Simulation summary

Within PBE+U, GdPb2Sn4V6 in P6/mmm, No. 191 is found to have a computed lowest unoccupied minus highest occupied band energy on the Brillouin-zone sampling grid (can exceed the band gap, 0 if smaller than 0.1 eV) of 0.00 eV.
Within PBE+U, Cs2KNiF6 in Fm-3m is found to have a computed lowest unoccupied minus highest occupied band energy on the Brillouin-zone sampling grid (can exceed the band gap, 0 if smaller than 0.1 eV) of 2.61 eV.
Cr2K2O7Zn2 in Pnn2, No. 34 was studied in PBE+U, where its computed lowest unoccupied minus highest occupied band energy on the Brillouin-zone sampling grid (can exceed the band gap, 0 if smaller than 0.1 eV) equals 1.73 eV.
Within DFT (PBE), Al3MnTm in Pnma, No. 62 (remark: 4f levels left out) is found to have a computed lowest unoccupied minus highest occupied band energy on the Brillouin-zone sampling grid (can exceed the band gap, 0 if smaller than 0.1 eV) of 0.00 eV.